Calculated properties

| Formula | Case | Method | Remark | Result |
|---|---|---|---|---|
| α-cristobalite SiO2(101) surface with 4.9 single silanol groups per nm² | C atom (in C9H22N3, which has no bond to the surface; bonded to 3 H and C; one of 4 alike) of reacted N,N'-diisopropyl-N'',N''-dimethylguanidine (turned into C9H22N3 (with H from the slab, with no bond to the surface)), areal coverage of 0.61 per square nanometer | r²SCAN ΔSCF on r²SCAN+rVV10 geometries | not checked against measurements; other products may be lower | core-level C 1s binding-energy shift (relative to C bonded to 3 H and C in gaseous Hguan, a mean over 4 such atoms) 0.64 eV; initial-state part of the C 1s shift (relative to C bonded to 3 H and C in gaseous Hguan, a mean over 4 such atoms) 1.17 eV; final-state (screening) part of the C 1s shift (relative to C bonded to 3 H and C in gaseous Hguan, a mean over 4 such atoms) -0.53 eV |
| aminated (001) surface of monoclinic HfO2 with 3.8 bridging NH2 and 3.8 bridging OH groups per nm² | C atom (in C4F5; bonded to 2 F and C; C-F 1.32 Å, C-C 1.33 Å) of reacted hexafluorobutadiene (split into C4F5 (on O) and F (on Hf)), areal coverage of 0.95 per square nanometer | r²SCAN ΔSCF on r²SCAN+rVV10 geometries | not checked against measurements; the surface is metastable, as it has a lower form; other products may be lower; less sure, as electrons probably drifted into a level that the hole pulls down | core-level C 1s binding-energy shift (relative to C bonded to 2 F and C in gaseous C4F6) -2.12 eV; final-state (screening) part of the C 1s shift (relative to C bonded to 2 F and C in gaseous C4F6) -0.99 eV |